Simulation summary

MACE-MPA-0 (machine-learned potential) predicts that tetragonal LaPd6As [P4/mmm, No. 123] has a ΔH_f of -0.49 eV/atom.
DFT-PBEsol gives tetragonal Mn2Hf2CSi2 [I4/mmm, No. 139] (no spin) a DOS within ~0.4 eV of E_F of 0.873 states/eV per atom and an energy referenced to the solution from a ferromagnetic initial guess of 48.75 meV per Mn atom.
DFT-PBEsol gives orthorhombic CrTiH5 [Immm, No. 71] (remark: doubtful) a spin polarization P close to the Fermi level of -32.80 %.
DFT-PBEsol gives cubic Cs6TaNbS8 [P-43m, No. 215] a mean atomic volume of 35.9 Å3/atom.
rev-vdW-DF2 predicts that perovskite-type RbTaO3 has a theoretical band-gap energy of 2.02 eV.
rVV10 predicts that triclinic C12H4I4O2S4 [P-1, No. 2] (at 4 GPa) (remark: without LO-TO splitting) has an ω_max(Γ) of 3175 cm-1.
hybrid DFT (HSE06) predicts that orthorhombic Lu4AsTe3 [Cmmm, No. 65] (on the lattice of Sc4AsTe3) has a theoretical band-gap energy of 0.00 eV.
evGW@r2SCAN gives monoclinic KTlO [C2/m, No. 12] a theoretical minimum direct band gap of 3.096 eV.
hybrid DFT (HSE06) predicts that orthorhombic ScCoGeC [Pmc2_1, No. 26] has a mean atomic volume of 14.1 Å3/atom.
DFT-PBEsol gives tetragonal Pt12In2AlGa [I4/mmm, No. 139] a volumetric mass density of 18.12 g/cm³, a mean nearest-neighbor separation of 2.738 Å, a lattice parameter a of 5.571 Å, a lattice parameter c of 15.75 Å and a Pt-site bond length averaged over the 12 nearest neighbours of 2.785 Å.
DFT (LDA) predicts that tetragonal TiCoNi2 [P4/mmm, No. 123] has a DOS within ~0.2 eV of E_F of 1.109 states/eV per atom, an average v_F of 1.844 10⁵ m/s, a spin polarization P close to the Fermi level of -7.84 % and a largest atomic spin magnetic moment of 0.108 μ_B.
DFT (LDA) gives hexagonal RbKNaSb [P6_3mc, No. 186] a ΔH_f of -0.47 eV/atom.
DFT-PBEsol predicts that 6H-ZnS (+1% biaxial strain in the (10-10) plane) has a theoretical minimum direct band gap of 1.995 eV. As measured, unstrained ZnS (6H, P63mc) has a band gap of 3.84 eV.
HISS gives trigonal PdZrMoSe6 [P3m1, No. 156] a theoretical band-gap energy of 0.00 eV.
MEAM (force field) predicts that MnFe [P-6m2] (P-6m2 order with 56% unlike pairs) has a relative energy vs. P-3m1 ordering of 74.61 meV per atom.
rMS-RPBEl predicts that tetragonal Sn2O [P4_2/mnm, No. 136] has a mean atomic volume of 21.0 Å3/atom.